Computed values

BaCoS₂O₈ (space group R3̄, No. 148)
functional: PBEsol+U
highest Γ-point phonon frequency without LO–TO splitting: 1137 cm⁻¹
frequency of the most intense IR-active mode: 1073 cm⁻¹
fraction of the total IR intensity in the strongest line: 51 %
band strength A of the most intense infrared absorption: 3767 km/mol per formula unit
total IR intensity per unit volume: 48.12 km/mol per Å³

CuAlS2 (space group P-4m2), temperature: 300
functional: Boltzmann equation in PET-MAD, on a structure that the potential relaxed and DFT didn't
wave-like tunneling fraction of κL at 300 K from the Boltzmann transport equation with a machine learning potential: 1.17 %
4ph share of the total scattering rate of heat-carrying phonons at 300 K (phonon BTE with an ML potential): 19.9 %
Λ50 at 300 K (phonon BTE, MLIP): 121.2 nm
MLIP lattice thermal conductivity in the a direction at 300 K from the phonon BTE: 9.75 W m-1 K-1
κ_lat along the b axis at 300 K from the phonon Boltzmann equation with a machine-learned potential: 9.75 W m-1 K-1
lattice contribution to the c-axis thermal conductivity at 300 K from Boltzmann transport theory with a machine learning potential (MLP): 6.09 W m-1 K-1

WO₃ (space group P2₁/c, No. 14)
functional: r2SCANh
magnetic moment: 0.00 μB per atom

TlCu3Sc2S5 (space group Cmcm)
functional: r2SCAN meta-GGA
incompressibility: 73 GPa

β-Ga2Se3 (space group Cc)
functional: r2SCANh
calculated minimum direct band gap: 2.21 eV
calculated fundamental gap including spin–orbit effects: 2.16 eV
density: 4.98 g/cm^3
decomposition energy (negative if stable): -22 meV/atom
experimental value: band gap = 1.98 eV (β, 300 K, electrical), band gap = 2.04 eV (β, 77 K, indirect, electroabsorption)

VGaO₄ (space group C2/m, No. 12)
functional: r2SCAN+U
remark: without LO-TO splitting
highest optical phonon frequency at Γ: 962 cm⁻¹

NbGaO₄ (space group P2/c, No. 13), gap: HSE06, wavelength: 193, period: 100, width: 30, height: 150
functional: an index that was given by hand
remark: with an index that was given by hand
WGP extinction ratio at 193 nm: 56.4 dB
wire-grid polarizer transmittance at 193 nm: 28 %
film refractive index at 193 nm: 2.21
extinction coefficient k of the film at 193 nm: 1.19

AlMnAsSe (space group Pmm2, No. 25)
functional: HSE06 hybrid DFT
calculated band-gap energy: 2.27 eV